Computed values

RPA+ on r²SCAN's orbitals gives Pd migration by the interstitial mechanism in ZrO2 (monoclinic, charge 0) (remark: this method missed its lab check) a migration barrier in the (1 0 0) plane of 2.49 eV.
r²SCAN+U gives Sr3Fe2O5Cl2(001) (I4/mmm, No. 139) (Cl termination above Sr, from the bulk band edges) a CBM depth below vacuum of 3.35 eV.